Computed values

According to DFT (r2SCAN), Al1 In1 O3 (R32, No. 155) (uniaxial strain ∥ [0001]: +1.5%) has an energy relative to the unstrained structure of 1.741 meV atom⁻¹ and an applied uniaxial stress (σ > 0 for tension) of 3.886 GPa.

According to hybrid DFT (HSE06), a 2D form of S1 Se1 W1 (under an in-plane biaxial strain of -1.5%) has a calculated band-gap energy of 2.31 eV.

According to PET-OMAD-S (machine-learned potential), C2 Si1 Ti1 (R3m, No. 160) (uniaxial strain ∥ [0001]: +0.8%) (remark: without LO-TO splitting) has a maximum zone-center phonon frequency (no LO-TO splitting) of 735 cm^-1.

According to DFT-PBEsol, Bi1 Sb3 Se2 Te4 (Cm, No. 8) ((001)-plane biaxial strain: -0.8%) has an energy relative to the unstrained structure of 0.727 meV atom⁻¹ and a ⟨σ_∥⟩ (tension positive) of -0.471 GPa.